Compound; Symmetry; Case; Theory; Remark; Result
tetragonal MgMnNi4Au2N2; I4/mmm; -3% biaxial strain in the (100) plane; LDA; not the ground state; "density of states within about 0.2 eV of the Fermi energy 0.505 states/eV per atom; spin polarization ratio near the Fermi energy 2.20 %; maximum atom-resolved spin moment 2.897 Bohr magnetons"
Sc2Sn; P63/mmc; -; r²SCAN+SOC; -; density of states within about 0.2 eV of the Fermi energy 1.423 states/eV per atom
trigonal Sn3S2Se2Te2; P3m1; -; rVV10; -; density of states within about 0.2 eV of the Fermi energy 0.360 states/eV per atom
tetragonal Fe2RuAl3; P4/mmm; -; PBEsol+SOC; -; "density of states within about 0.2 eV of the Fermi energy 0.955 states/eV per atom; maximum atom-resolved spin moment 0.769 Bohr magnetons; maximum on-site orbital magnetic moment (absolute value) 0.044 Bohr magnetons"
monoclinic HfWTi2Si4; Pm; on the lattice of HfZrTi2Si4; HSE06; -; density of states within about 0.2 eV of the Fermi energy 0.390 states/eV per atom
ZrSe; P4/nmm; -; r2SCAN; -; "density of states within about 0.2 eV of the Fermi energy 0.648 states/eV per atom; mean Fermi speed 3.077 10⁵ m/s"
tetragonal Ba2CuO4; I4/mmm; -; PBEsol; -; density of states within about 0.2 eV of the Fermi energy 0.542 states/eV per atom
tetragonal Nb2MoRu4Ir; P4/mmm; -; LDA; -; density of states within about 0.2 eV of the Fermi energy 1.034 states/eV per atom
tetragonal LaCo2Sn2B; P4/mmm; on the lattice of LaCo2Ga2B; r2SCAN; -; "density of states within about 0.2 eV of the Fermi energy 0.340 states/eV per atom; spin polarization ratio near the Fermi energy -37.67 %; maximum atom-resolved spin moment 0.821 Bohr magnetons"
monoclinic MgAg2Al2; C2/m; +1.2% biaxial strain in the (001) plane; r2SCAN; -; "density of states within about 0.2 eV of the Fermi energy 0.235 states/eV per atom; average in-plane normal stress (+ tensile, − compressive) 1.252 GPa"
rhombohedral Au2In2CuSb; R3m; -; HSE06; -; density of states within about 0.2 eV of the Fermi energy 0.310 states/eV per atom
tetragonal SrRu2GeAs; I4mm; +2% biaxial strain in the (001) plane; LDA; -; "density of states within about 0.2 eV of the Fermi energy 0.462 states/eV per atom; E_strain 11.06 meV atom⁻¹; average in-plane normal stress (+ tensile, − compressive) 4.875 GPa"
trigonal In3NAsSb; P3m1; -1% uniaxial strain along [1-100]; TM; -; density of states within about 0.2 eV of the Fermi energy 0.174 states/eV per atom
tetragonal V8Pd; I4/mmm; at 3 GPa; TM; -; density of states within about 0.2 eV of the Fermi energy 1.046 states/eV per atom
TaRuCoMg; F-43m; on the lattice of TaRuCoZn; HISS; -; "density of states within about 0.2 eV of the Fermi energy 0.123 states/eV per atom; maximum atom-resolved spin moment 1.291 Bohr magnetons"
trigonal HfNb2TaN4; P3m1; -; MS0; -; density of states within about 0.2 eV of the Fermi energy 0.175 states/eV per atom
tetragonal CaLa; P4/nmm; -; HSE06; -; density of states within about 0.2 eV of the Fermi energy 1.081 states/eV per atom
tetragonal Zr2WIn; P4/mmm; -; HSE06; -; "density of states within about 0.2 eV of the Fermi energy 0.415 states/eV per atom; mean Fermi speed 5.218 10⁵ m/s; polycrystalline shear modulus in the Voigt-Reuss-Hill approximation 52.92 GPa; Young's modulus (Voigt–Reuss–Hill average) 140.0 GPa; c11 223.3 GPa; c12 100.4 GPa"
rhombohedral VS2; R-3m; -; LDA (VWN); -; "density of states within about 0.2 eV of the Fermi energy 0.829 states/eV per atom; mean Fermi speed 2.626 10⁵ m/s; maximum atom-resolved spin moment 0.028 Bohr magnetons"
W2Nb; Cmmm; -; WC; -; density of states within about 0.2 eV of the Fermi energy 0.446 states/eV per atom
IrNi2InB; P4/mmm; -; optB86b-vdW; -; density of states within about 0.2 eV of the Fermi energy 0.527 states/eV per atom
CeCoGe3; I4mm; -; r2SCAN; doubtful; density of states within about 0.2 eV of the Fermi energy 0.975 states/eV per atom
tetragonal Sc2HfCu; P4/mmm; +1% uniaxial strain along [001]; HSE12s+SOC; -; "density of states within about 0.2 eV of the Fermi energy 0.919 states/eV per atom; mean Fermi speed 2.776 10⁵ m/s; E_strain 0.809 meV atom⁻¹; uniaxial normal stress (compression negative) 1.049 GPa"
CaHfGa; P4/nmm; -; PBEsol; -; "density of states within about 0.2 eV of the Fermi energy 0.751 states/eV per atom; polycrystalline shear modulus in the Voigt-Reuss-Hill approximation 26.90 GPa; Young's modulus (Voigt–Reuss–Hill average) 69.28 GPa; c11 94.50 GPa; c12 24.90 GPa; c13 42.34 GPa"